Computed values

[DFT (LDA)] OPoSr2 (P4/nmm), (100) surface plane, film 9.6 angstroms in thickness (remark: doubtful: it includes the strain energy of another functional's geometry): surface energy = 0.71 J/m²
[r2SCAN+rVV10] Sn3AsTe2 (C2/m), (001) surface, 19.7 Å film: work function = 4.71 eV
[hybrid DFT (HSE06)] In2SSe3Zn (P1), Sb on the Se site (site 2 of 3), 1 out of 15: calculated widest gap near the Fermi level = 1.040 eV, calculated gap between filled and empty levels = 1.040 eV, net spin moment of the cell = 1 μB, largest spin moment on one atom = 0.354 μB
[DFT-PBEsol] Cu5Pt7 (C2/m), (010) surface plane, film 12.1 angstroms in thickness: surface energy = 2.31 J/m²
[DFT (r2SCAN)] FeGa3Sc3Sn2 (P-62m): volume = 19.2 Å³ per atom
[DFT-PBEsol] FeGaPt3 (C2/c), (001) surface plane, film 6.6 angstroms in thickness: net magnetic moment = 0.72 μB per atom
[hybrid DFT (HSE06)] Ag2Cl6Hf, Pb on the Ag site in a sheet, 1 out of 8 (remark: doubtful): calculated widest gap near the Fermi level = 3.758 eV, net spin moment of the cell = 1 μB
[DFT-PBEsol] Pt2Si (I4/mmm), Ag on the Pt site, 1 out of 16: density of states within about 0.4 eV of the Fermi level = 0.273 states/eV per atom
[hybrid DFT (HSE06)] O4TaY (I4_1md), (100) surface plane, film 10.4 angstroms in thickness: electron affinity = 3.33 eV
[r2SCAN+SOC] In4IrLa (Pmma), (001) surface plane, film 7.4 angstroms in thickness (remark: doubtful: it includes the strain energy of another functional's geometry): surface energy = 0.95 J/m²
[SCAN] Ta3Al2C (P4132), Zn substituting for Al, 1 in 8 (remark: doubtful: it includes the strain energy of another functional's geometry): substitution energy = 0.09 eV
[DFT (LDA)] AlGaS4Sr (I222): transverse speed of sound in a polycrystal = 2.867 km/s, elastic Debye temperature = 337.9 K, energy of mixing from SrAl2S4 and SrGa2S4 in the I422 structure = -0.033 meV/atom
[mBEEF] CaLa6Te8 (I4/mmm), neutral H interstitial, 30-atom cell (remark: doubtful): density of states within about 0.4 eV of the Fermi level = 0.463 states/eV per atom
[DFT (r2SCAN)] BaBi2CaZn (Cmc2_1), (100) surface plane, film 9.5 angstroms in thickness: surface energy = 0.63 J/m²
[DFT (r2SCAN)] Ag2Cl3Na (I4/mmm), (100) surface plane, film 3.9 angstroms in thickness: surface energy = 0.34 J/m²
[DFT (LDA)] LaTi2Ga4 (I4/mmm): density of states within about 0.2 eV of the Fermi level = 0.906 states/eV per atom